Calculated properties

PbIn₂F₄, neutral Pb_In defect in a sheet, 28-atom host supercell by r²SCAN+rVV10 → theoretical energy of the lowest unoccupied state relative to the highest occupied state 0.000 eV
MgNi2O5 (space group C2221) by hybrid DFT (HSE06) → theoretical energy of the lowest unoccupied state relative to the highest occupied state 0.000 eV, maximum local spin moment 1.248 Bohr magnetons
Chevrel-phase Mo₃S₄, B_S defect (4-fold site), on 1 of 16 sublattice sites by hybrid DFT (HSE06) → theoretical energy of the lowest unoccupied state relative to the highest occupied state 0.000 eV
monoclinic LiK2BO3 (space group C2), Zn substitutional on B, 1 in 4 by DD-r²SCANH → theoretical energy of the lowest unoccupied state relative to the highest occupied state 3.563 eV, net spin magnetic moment per cell 1 Bohr magnetons, maximum local spin moment 0.572 Bohr magnetons
PtGeTe (space group Pca2₁), neutral Te_Ge defect, 24-atom host supercell by hybrid DFT (HSE06) → theoretical energy of the lowest unoccupied state relative to the highest occupied state 0.000 eV
ordered InP₀.₅As₀.₅ (space group Cm) by DFT (PBEsol) → theoretical energy of the lowest unoccupied state relative to the highest occupied state 0.049 eV
Ge3Si3C8 (space group R3m), As substituting for Ge (site 2 of 3), 16.7% As by DFT (PBEsol) → theoretical energy of the lowest unoccupied state relative to the highest occupied state 0.000 eV
pyrite-type PdN₂, H_N defect, on 1 of 32 sublattice sites by DFT (PBEsol) → theoretical energy of the lowest unoccupied state relative to the highest occupied state 0.000 eV